Ni7AlP (#47); r²SCAN; computed energy gap: 0.00 eV
CaMg15Ge16AsN31 (P1); r²SCAN; cell volume per atom: 12.1 Å³/atom
LaTiSbO6 (P2/m); DD-r2SCANH with spin-orbit coupling; energy by which the lowest direct gap exceeds the band gap with the DD-r2SCANH functional: 0.02 eV
(0001) SnSbSe2S2 surface (#164); r2SCAN+rVV10; E_ads of H2O (this calculation's functional): -0.16 eV
Co2Pd2Pt (#139); r²SCAN; total magnetic moment per atom: 1.03 μB per atom
AlTi3O6 (R-3); HSE; computed smallest direct band-gap energy Eg,dir: 2.29 eV
AgCd3InTeSe4 (#8), neutral missing silver atom, in the silver-rich limit; r2SCAN+rVV10; formation enthalpy: 0.80 eV
Y6CdTcSi8O28 (#1); r²SCAN; elastic shear modulus: 61 GPa; modulus of elasticity in tension: 155 GPa
Mg2AsN3 (#36); r²SCAN; cell volume per atom: 12.0 Å³/atom
Li2CdSnS4 (#12); r2SCAN+rVV10; elastic shear modulus: 13 GPa; modulus of elasticity in tension: 34 GPa
LiAgAl6 (#225); r²SCAN; formation energy: -0.01 eV atom⁻¹
NaTaN2 (#59); r2SCAN+rVV10; theoretical density: 8.25 g/cm3; cohesion energy: 5.88 eV atom⁻¹